DFT results

At the r2SCAN meta-GGA level, MoAg2Cu (I4/mmm) (on the lattice of MoRh2Cu) shows a density of states within about 0.2 eV of the Fermi level of 0.824 states/eV per atom and a mean Fermi velocity of 2.589 10⁵ m/s.
According to HISS, CdTi$_{2}$ (I4/mmm) (in the Ti$_{2}$Zn lattice) has a density of states within about 0.2 eV of the Fermi level of 0.399 states/eV per atom and a mean Fermi velocity of 5.004 10⁵ m/s.
At the HSE06 hybrid DFT level, Au$_{4}$CaSb (F$\bar{4}$3m) (in the SrAu$_{4}$Sb lattice) shows a density of states within about 0.2 eV of the Fermi level of 0.366 states/eV per atom.
According to DFT-LDA, Al$_{2}$Ni$_{3}$Ca (P6/mmm) (under 2 GPa pressure) (remark: doubtful) has a density of states within about 0.2 eV of the Fermi level of 0.379 states/eV per atom.
At the r²SCAN+rVV10 level, InNi$_{3}$Ag$_{2}$ (R$\bar{3}$m) shows a density of states within about 0.2 eV of the Fermi level of 0.733 states/eV per atom.
At the HSE06 hybrid DFT level, La$_{2}$AsS (P4/mmm) shows a density of states within about 0.2 eV of the Fermi level of 0.296 states/eV per atom, a mean Fermi velocity of 8.250 10⁵ m/s, a shear modulus (Hill average) of 46.55 GPa, a Young's modulus (Hill average) of 116.4 GPa, an elastic constant C11 of 135.1 GPa and an elastic constant C12 of 72.11 GPa.
At the r2SCAN meta-GGA level, Sc3AlC (Cmmm) (on the lattice of Sc3AlO) shows a density of states within about 0.2 eV of the Fermi level of 0.571 states/eV per atom.
According to WC, BiNi$_{6}$V (P4/mmm) ((001) in-plane biaxial strain of -2%) (remark: doubtful: the average over energy may be far from the value at the Fermi level itself, and can even change the other way) has a density of states within about 0.2 eV of the Fermi level of 0.801 states/eV per atom.
According to SCAN, ordered ScTe$_{0.5}$S$_{0.5}$ (P6$_{3}$/mmc) ((0001) in-plane biaxial strain of -3.6%) has a density of states within about 0.2 eV of the Fermi level of 0.286 states/eV per atom, an energy relative to the unstrained cell of 23.61 meV/atom and a mean in-plane stress, positive in tension of -5.073 GPa.
According to TPSS, CoRh$_{3}$ (Pm$\bar{3}$m) has a density of states within about 0.2 eV of the Fermi level of 1.321 states/eV per atom, a mean Fermi velocity of 3.770 10⁵ m/s, a spin polarisation near the Fermi level of -16.41 % and a largest spin moment on one atom of 1.947 μB.
At the AM05 level, Ti$_{2}$ScN$_{3}$ (P$\bar{3}$m1) (in the ScHf$_{2}$N$_{3}$ lattice) shows a density of states within about 0.2 eV of the Fermi level of 0.377 states/eV per atom.
At the HSE12s level, Mg3Pt4Zn (I4/mmm) shows a density of states within about 0.2 eV of the Fermi level of 0.181 states/eV per atom.
According to DFT (PBEsol), MoS$_{3}$ (Imma) ((001) in-plane biaxial strain of -2%) has a density of states within about 0.2 eV of the Fermi level of 0.712 states/eV per atom, an energy relative to the unstrained cell of 7.500 meV/atom and a mean in-plane stress, positive in tension of -3.146 GPa.
At the AM05 level, NiAu3 (P4/mmm) (-4.5% biaxial strain in the (001) plane) shows a density of states within about 0.2 eV of the Fermi level of 0.644 states/eV per atom and a mean Fermi velocity of 4.996 10⁵ m/s.
According to r²SCAN+SOC, HfZrMo2Ge2 (I4mm) has a density of states within about 0.2 eV of the Fermi level of 0.493 states/eV per atom.
At the DFT-LDA level, NbTaN (P4/nmm) shows a density of states within about 0.2 eV of the Fermi level of 0.540 states/eV per atom, a shear modulus (Hill average) of 123.0 GPa, a Young's modulus (Hill average) of 322.7 GPa, an elastic constant C11 of 477.7 GPa, an elastic constant C12 of 198.1 GPa and an elastic constant C13 of 193.9 GPa.
According to mBEEF, ordered Zr$_{0.5}$Ti$_{0.5}$Te$_{2}$ (C2/m) has a density of states within about 0.2 eV of the Fermi level of 0.321 states/eV per atom.
According to HSE06 hybrid DFT, ordered Ba$_{0.5}$Sr$_{0.5}$Zn$_{2}$ (P6/mmm) has a density of states within about 0.2 eV of the Fermi level of 0.706 states/eV per atom.
According to DFT-LDA, ordered Mo$_{0.5}$W$_{0.5}$ (Amm2) (remark: doubtful) has a density of states within about 0.2 eV of the Fermi level of 0.525 states/eV per atom.
According to mBEEF, ordered SrCdSi$_{0.5}$Ge$_{0.5}$ (P4mm) (in the Sr$_{2}$Mg$_{2}$SiGe lattice) has a density of states within about 0.2 eV of the Fermi level of 0.178 states/eV per atom.
At the r2SCAN meta-GGA level, Sn$_{2}$SiC (P3m1) (-1% axial strain in the [0001] direction) shows a density of states within about 0.2 eV of the Fermi level of 0.115 states/eV per atom.
At the r2SCAN meta-GGA level, TiPdIn (P63/mmc) shows a density of states within about 0.2 eV of the Fermi level of 0.712 states/eV per atom, a Drude plasma energy (mean over directions) of 4.553 eV, a Drude plasma energy (in the basal plane) of 2.815 eV, a Drude plasma energy (along c) of 6.807 eV, a resistivity times mean free path, ρλ (mean over directions) of 11.14 10⁻¹⁶ Ω m² and a resistivity times mean free path, ρλ (in the basal plane) of 25.84 10⁻¹⁶ Ω m².
According to r²SCAN+rVV10, RhRu (Pmma) has a density of states within about 0.2 eV of the Fermi level of 1.088 states/eV per atom and a mean Fermi velocity of 4.229 10⁵ m/s.
According to LDA+U, La$_{2}$SbO$_{2}$ (I4/mmm) has a density of states within about 0.2 eV of the Fermi level of 0.172 states/eV per atom.
At the LDA (VWN) level, TiIr5 (Cmmm) shows a density of states within about 0.2 eV of the Fermi level of 0.833 states/eV per atom.
According to r2SCAN meta-GGA, Ga$_{4}$BaGe$_{3}$ (P4/mmm) has a density of states within about 0.2 eV of the Fermi level of 0.298 states/eV per atom.
At the HSE06 hybrid DFT level, Zn$_{2}$SbTe (Amm2) (in the Cu$_{2}$SbTe lattice) shows a density of states within about 0.2 eV of the Fermi level of 0.396 states/eV per atom and a mean Fermi velocity of 6.762 10⁵ m/s.
According to optB88-vdW, LaRu2SiAs (I4mm) (+0.5% biaxial strain in the (001) plane) has a density of states within about 0.2 eV of the Fermi level of 0.434 states/eV per atom, an energy relative to the unstrained cell of 0.763 meV/atom and a mean in-plane stress, positive in tension of 1.378 GPa.
According to BEEF-vdW, HfZrSi (P63/mmc) has a density of states within about 0.2 eV of the Fermi level of 0.399 states/eV per atom.
At the r2SCAN meta-GGA level, Pd2Cu3 (C2/m) shows a density of states within about 0.2 eV of the Fermi level of 0.304 states/eV per atom, a Drude plasma energy (mean over directions) of 5.875 eV and a resistivity times mean free path, ρλ (mean over directions) of 11.36 10⁻¹⁶ Ω m².
According to DFT (PBEsol), GaZnCa$_{2}$ (Fm$\bar{3}$m) (in the Ca$_{2}$AuGa lattice) has a density of states within about 0.2 eV of the Fermi level of 0.557 states/eV per atom, a mean Fermi velocity of 6.698 10⁵ m/s, a Drude plasma energy (mean over directions) of 5.413 eV and a resistivity times mean free path, ρλ (mean over directions) of 12.54 10⁻¹⁶ Ω m².
According to HSE06 hybrid DFT, AlIn$_{2}$Hf (I$\bar{4}$m2) has a density of states within about 0.2 eV of the Fermi level of 0.267 states/eV per atom and a mean Fermi velocity of 8.402 10⁵ m/s.